Computed values

hybrid DFT (HSE06) run on HfZrO4 (HZO) (space group #7), (Mg_Hf–W_Hf) defect complex, ordered alloy, ground-state structure in each charge state (remark: the supercell may bias an open shell's anisotropy; not checked against measurements) finished: formation energy change ΔE_form at the VBM for defect charge -2 and a -1.5% hydrostatic change in cell volume = -12 meV, formation energy change ΔE_form at the VBM for defect charge -2 and a +1.5% hydrostatic change in cell volume = 11 meV, strain-induced shift in formation energy under -2% in-plane biaxial strain on (001), q = -2, E_F = E_VBM = -115 meV, strain-induced shift in formation energy under +2% in-plane biaxial strain on (001), q = -2, E_F = E_VBM = 29 meV, change in defect formation energy at -1% strain under uniaxial stress along [100], charge state -2, Fermi level at the VBM = -61 meV, change in defect formation energy at +1% strain under uniaxial stress along [100], charge state -2, Fermi level at the VBM = 47 meV
hybrid DFT (HSE06) run on diamond-cubic germanium (space group #227), (S_Ge–Sb_Ge) defect complex, most stable geometry for each charge state finished: formation energy change ΔE_form at the VBM for defect charge +1 and a -1.5% hydrostatic change in cell volume = 78 meV, formation energy change ΔE_form at the VBM for defect charge +1 and a +1.5% hydrostatic change in cell volume = -79 meV, formation energy shift for q = +1 at E_F = E_V under -2% in-plane biaxial strain on (001), energetically preferred orientation = 208 meV, formation energy shift for q = +1 at E_F = E_V under +2% in-plane biaxial strain on (001), energetically preferred orientation = 16 meV, strain-induced shift in formation energy for the lowest-energy defect orientation, uniaxial stress along [110], -1% strain, q = +1, E_F = E_VBM = 58 meV, strain-induced shift in formation energy for the lowest-energy defect orientation, uniaxial stress along [110], +1% strain, q = +1, E_F = E_VBM = -34 meV
hybrid DFT (HSE06) run on CuAu-I ordered InGaAs2 (space group P-4m2), Re on Ga's site, an ordered alloy, in its lowest form at each charge (remark: not checked against measurements) finished: hydrostatic strain-induced shift in formation energy for charge state q = 0 at ΔV/V = -1.5% = -13 meV, hydrostatic strain-induced shift in formation energy for charge state q = 0 at ΔV/V = +1.5% = 14 meV, strain-induced shift in formation energy under -2% in-plane biaxial strain on (001), charge state q = 0 = -23 meV, strain-induced shift in formation energy under +2% in-plane biaxial strain on (001), charge state q = 0 = 24 meV, formation-energy shift for charge state 0 at -1% strain under uniaxial stress along [100] of the tetragonal cell = -6 meV, formation-energy shift for charge state 0 at +1% strain under uniaxial stress along [100] of the tetragonal cell = 6 meV
hybrid DFT (HSE06) run on m-hafnium oxide, Ta_i center, most stable geometry for each charge state (remark: the supercell may bias an open shell's anisotropy; not checked against measurements) finished: hydrostatic strain-induced shift in formation energy for charge state q = 0 at ΔV/V = -1.5% = 256 meV, hydrostatic strain-induced shift in formation energy for charge state q = 0 at ΔV/V = +1.5% = -245 meV, strain-induced shift in formation energy under -2% in-plane biaxial strain on (001), charge state q = 0 = 560 meV, strain-induced shift in formation energy under +2% in-plane biaxial strain on (001), charge state q = 0 = -485 meV, change in defect formation energy at -1% strain under uniaxial stress along [100], charge state 0 = 108 meV, change in defect formation energy at +1% strain under uniaxial stress along [100], charge state 0 = -105 meV
hybrid DFT (HSE06) run on periclase (magnesium oxide), (Ga_Mg–Li_Mg) defect complex, most stable geometry for each charge state (remark: the supercell may bias an open shell's anisotropy; not checked against measurements) finished: formation energy change ΔE_form at the VBM for defect charge +1 and a -1.5% hydrostatic change in cell volume = -12 meV, formation energy change ΔE_form at the VBM for defect charge +1 and a +1.5% hydrostatic change in cell volume = 9 meV, formation energy shift for q = +1 at E_F = E_V under +2% in-plane biaxial strain on (001), energetically preferred orientation = 12 meV, strain-induced shift in formation energy for the lowest-energy defect orientation, uniaxial stress along [110], +1% strain, q = +1, E_F = E_VBM = 35 meV
hybrid DFT (HSE06) run on beta-Ga2O3 (space group C2/m), S on O's site next to Zn on Ga's site, in its lowest form at each charge (remark: not checked against measurements) finished: formation energy change ΔE_form at the VBM for defect charge -1 and a -1.5% hydrostatic change in cell volume = 226 meV, formation energy change ΔE_form at the VBM for defect charge -1 and a +1.5% hydrostatic change in cell volume = -221 meV, strain-induced shift in formation energy under -2% in-plane biaxial strain on (001), q = -1, E_F = E_VBM = 330 meV, strain-induced shift in formation energy under +2% in-plane biaxial strain on (001), q = -1, E_F = E_VBM = -437 meV, change in defect formation energy at -1% strain under uniaxial stress along [100], charge state -1, Fermi level at the VBM = 16 meV, change in defect formation energy at +1% strain under uniaxial stress along [100], charge state -1, Fermi level at the VBM = -18 meV
hybrid DFT (HSE06) run on quartz (silica) (space group #154), (C_O–Hf_Si) defect complex, most stable geometry for each charge state (remark: the pair may not be bound; the supercell may bias an open shell's anisotropy; not checked against measurements) finished: hydrostatic strain-induced shift in formation energy for charge state q = 0 at ΔV/V = -1.5% = 101 meV, hydrostatic strain-induced shift in formation energy for charge state q = 0 at ΔV/V = +1.5% = -96 meV, strain-induced shift in formation energy under -2% in-plane biaxial strain on (001), charge state q = 0 = 264 meV, strain-induced shift in formation energy under +2% in-plane biaxial strain on (001), charge state q = 0 = -236 meV, ΔE_form (-1% strain, uniaxial stress ∥ [100], q = 0, most stable orientation) = -12 meV, ΔE_form (+1% strain, uniaxial stress ∥ [100], q = 0, most stable orientation) = -108 meV
hybrid DFT (HSE06) run on wurtzite gallium nitride, (B_Ga–Be_i) defect complex, most stable geometry for each charge state (remark: not checked against measurements) finished: hydrostatic strain-induced shift in formation energy for charge state q = 0 at ΔV/V = -1.5% = 59 meV, hydrostatic strain-induced shift in formation energy for charge state q = 0 at ΔV/V = +1.5% = -64 meV, strain-induced shift in formation energy under -2% in-plane biaxial strain on (001), charge state q = 0 = 307 meV, strain-induced shift in formation energy under +2% in-plane biaxial strain on (001), charge state q = 0 = -391 meV, ΔE_form (-1% strain, uniaxial stress ∥ [100], q = 0, most stable orientation) = -130 meV, ΔE_form (+1% strain, uniaxial stress ∥ [100], q = 0, most stable orientation) = -158 meV
hybrid DFT (HSE06) run on sapphire (alumina), (Zn_Al–V_Al) defect complex, most stable geometry for each charge state (remark: the spin is unsure; the supercell may bias an open shell's anisotropy; not checked against measurements) finished: formation energy change ΔE_form at the VBM for defect charge -1 and a -1.5% hydrostatic change in cell volume = 215 meV, formation energy change ΔE_form at the VBM for defect charge -1 and a +1.5% hydrostatic change in cell volume = -233 meV, strain-induced shift in formation energy under -2% in-plane biaxial strain on (001), q = -1, E_F = E_VBM = 295 meV, strain-induced shift in formation energy under +2% in-plane biaxial strain on (001), q = -1, E_F = E_VBM = -686 meV, strain-induced shift in formation energy for the lowest-energy defect orientation, uniaxial stress along [100], -1% strain, q = -1, E_F = E_VBM = 49 meV, strain-induced shift in formation energy for the lowest-energy defect orientation, uniaxial stress along [100], +1% strain, q = -1, E_F = E_VBM = -130 meV
hybrid DFT (HSE06) run on monoclinic zirconia, (Y_Zr–Y_Zr) defect complex, most stable geometry for each charge state (remark: the pair may not be bound; not checked against measurements) finished: formation energy change ΔE_form at the VBM for defect charge -2 and a -1.5% hydrostatic change in cell volume = 267 meV, formation energy change ΔE_form at the VBM for defect charge -2 and a +1.5% hydrostatic change in cell volume = -249 meV, strain-induced shift in formation energy under -2% in-plane biaxial strain on (001), q = -2, E_F = E_VBM = 654 meV, strain-induced shift in formation energy under +2% in-plane biaxial strain on (001), q = -2, E_F = E_VBM = -536 meV, change in defect formation energy at -1% strain under uniaxial stress along [100], charge state -2, Fermi level at the VBM = 142 meV, change in defect formation energy at +1% strain under uniaxial stress along [100], charge state -2, Fermi level at the VBM = -146 meV
hybrid DFT (HSE06) run on A-lanthanum oxide, (Hf_La–Hf_La) defect complex, most stable geometry for each charge state (remark: depends on the cell's size; it may have changed its form; not checked against measurements) finished: formation energy change ΔE_form at the VBM for defect charge -2 and a -1.5% hydrostatic change in cell volume = -16 meV, strain-induced shift in formation energy for the lowest-energy defect orientation, uniaxial stress along [100], +1% strain, q = -2, E_F = E_VBM = -115 meV
hybrid DFT (HSE06) run on c-silicon, (Zn_Si–Fe_i) defect complex, most stable geometry for each charge state finished: formation energy change ΔE_form at the VBM for defect charge -1 and a -1.5% hydrostatic change in cell volume = 57 meV, formation energy change ΔE_form at the VBM for defect charge -1 and a +1.5% hydrostatic change in cell volume = -58 meV, formation energy shift for q = -1 at E_F = E_V under -2% in-plane biaxial strain on (001), energetically preferred orientation = -9 meV, formation energy shift for q = -1 at E_F = E_V under +2% in-plane biaxial strain on (001), energetically preferred orientation = -274 meV, strain-induced shift in formation energy for the lowest-energy defect orientation, uniaxial stress along [110], -1% strain, q = -1, E_F = E_VBM = -62 meV, strain-induced shift in formation energy for the lowest-energy defect orientation, uniaxial stress along [110], +1% strain, q = -1, E_F = E_VBM = -72 meV
hybrid DFT (HSE06) run on zircon-type hafnium silicate, Co_Hf center, most stable geometry for each charge state (remark: the supercell may bias an open shell's anisotropy; not checked against measurements) finished: formation energy change ΔE_form at the VBM for defect charge -1 and a -1.5% hydrostatic change in cell volume = -79 meV, formation energy change ΔE_form at the VBM for defect charge -1 and a +1.5% hydrostatic change in cell volume = 61 meV, strain-induced shift in formation energy under -2% in-plane biaxial strain on (001), q = -1, E_F = E_VBM = -347 meV, strain-induced shift in formation energy under +2% in-plane biaxial strain on (001), q = -1, E_F = E_VBM = 214 meV, strain-induced shift in formation energy for the lowest-energy defect orientation, uniaxial stress along [100], -1% strain, q = -1, E_F = E_VBM = -98 meV, strain-induced shift in formation energy for the lowest-energy defect orientation, uniaxial stress along [100], +1% strain, q = -1, E_F = E_VBM = 41 meV